DFT results

SiO2 (amorphous, dried, strained and exposed Si, free OH: 1.4/nm²), C atom (bonded to H and 2 C; one of 3 alike) of intact adsorbed pyridine, adsorbate coverage of 0.69 per nm²
functional: HSE06 ΔSCF on r²SCAN+rVV10 geometries
remark: not checked against measurements; one small patch, and a learned potential made the glass; the surface is metastable, as it has a lower form; less sure, as electrons probably drifted into a level that the hole pulls down
core-level C 1s binding-energy shift (relative to C bonded to H and 2 C in gaseous pyridine, 1.39 and 1.39 Å from its heavy neighbours): 1.33 eV